DFT results

HSE06 run on Si, pair made of a lattice vacancy and a lattice vacancy, spin magnetic moments of 1 and 0 μB in charge states +1 and 0, respectively (remark: may be a broken-symmetry spin state; such energies were too low in their lab check) finished: Eem for electron capture at q = +1 (vertical, if radiative) = 0.83 eV, vertical photoionisation energy for electron release from charge state 0 = 1.05 eV, vertical emission energy for radiative hole capture at charge state 0 = 0.09 eV, vertical photoionization energy for hole emission from charge state +1 = 0.31 eV
r2SCAN run on N in the symmetric tilt Σ3(112)/[11̄0] GB of fcc Rh, one impurity atom per 0.71 nm² (remark: only its sign was checked against measurements) finished: ΔW_sep per solute atom (Rice-Wang), solute at the most stable site of either fracture surface, negative for embrittlement = -1.64 eV, segregation-induced change in ideal work of fracture per unit area, solute at its most stable site on either fracture surface = -0.37 J m-2
rev-vdW-DF2//r²SCAN+rVV10 run on amorphous Al2O3 with 7.2 OH per nm², reaction CF3COOH → O2CCF3* + H*, 1.11 nm² cell (remark: not checked against measurements; one patch of a glass that a learned potential made; other bonds change too; the product is barely a minimum; the slab has a lower form) finished: reaction energy to the adsorbed products, relative to the separated reactants = -1.19 eV
r²SCAN+rVV10 run on S atom adsorbed on the clean Ru(0001) surface, θ = 0.99 nm⁻² finished: net Bader charge of the adsorbate = -0.50 e, work function change upon adsorption = 0.03 eV, magnitude of the net Hirshfeld spin moment on the adsorbate = 0.00 Bohr magnetons